First-principles data

Measurements on Si0.5Ge0.5 (alloy, amorphous) find an optical gap of 1.45 eV (film, hydrogenated a-Si,Ge:H, about 50 at.% Ge, glow discharge, Tauc plot). zinc-blende SiGe (110) [F-43m] (3.9 Å thick hydrogen-passivated film) was studied in vdW-DF-cx, where its theoretical band gap equals 2.27 eV.
Within PBE+D3(BJ), Bi2Sb6SeSTe10 [Pm] is found to have a formation energy of -0.19 eV per atom.
Within PET-OMAD-S+D3(BJ) (machine-learned potential), SnSSe [Cm] is found to have a volume of 22.3 Å³ per atom.
Within r2SCAN+D3(BJ), a two-dimensional structure of Mg2H2O3 [P-3m1] (2 layers thick) is found to have a theoretical smallest direct gap of 3.444 eV.
As measured, BaS (cubic, Fm-3m) has an ionisation energy of 4.9 eV (298 K, photoelectric threshold). Within PBEsol+D3(BJ), rock-salt barium monosulfide (110) [Fm-3m] (film thickness 6.8 Å) is found to have an ionization energy of 3.50 eV.
Within PBEsol, PbSnSSe [R3m] is found to have a formation energy of -0.49 eV per atom.
Within LDA, the (110) face of GaPO4 (gallium(III) phosphate) [C2221] (film thickness 14.5 Å) is found to have an ionization energy of 8.78 eV.
Within r²SCAN, the (010) surface of In4O3Te3 [Cm] (4.2 Å film) is found to have an ionization energy of 5.86 eV.
In5Sb4Bi (11-20) [R3m] (film thickness 4.6 Å) was studied in PBEsol, where its electron affinity equals 3.75 eV.
Within SCAN, the (100) surface of GeSi5 [Imm2] (7.8 Å film, hydrogen-capped) (remark: doubtful: it includes the strain energy of another functional's geometry) is found to have a surface energy relative to the bulk and H2 molecules of 0.157 J/m².
Within PBE+D3(BJ), a two-dimensional structure of 3R-tungsten(IV) sulfide [R3m] (1L) is found to have a hole mass (harmonic mean over directions) of 0.417 m_e.
Within LDA, a Si_Al center (site 1 of 2) in yttrium scandium aluminum nitride (YScAl2N4) [P2/m] (1 of 8 replaced) is found to have a theoretical widest gap near the Fermi level of 0.438 eV and a theoretical gap between filled and empty levels of 0.000 eV.
A Ge_Al center (4-fold site) in PtCuAl4 intermetallic [R-3m] (1 of 16 replaced) was studied in LDA, where its substitution energy equals 0.55 eV.
SnGeS2 [Pmc21] was studied in LDA, where its electron effective mass equals 0.31 electron masses.
A neutral V_Ta center in TaWS2Se2 [P3m1] (24-atom simulation cell, with respect to the elemental phases) was studied in PBE (remark: doubtful: it includes the strain energy of another functional's geometry), where its formation energy equals 4.12 eV.
The (110) surface of CoNi2Si6 [Immm] (9.3 Å film) was studied in LDA, where its work function equals 5.07 eV.